Calculated properties

We ran HSE06 hybrid DFT on H_i–Va_Sn in rutile SnO2 (P42/mnm) (charge -2, spin 1/2, about C1 symmetry, nucleus: Sn with 6 O at 2.02 to 2.07 Å, 2.07 Å from the atom with the most spin) (remark: the isotropic part lacks core polarization) and found that its isotropic ¹¹⁹Sn hyperfine coupling a is 233 MHz and its axial ¹¹⁹Sn hyperfine coupling b (A∥ = a + 2b) is 5.48 MHz.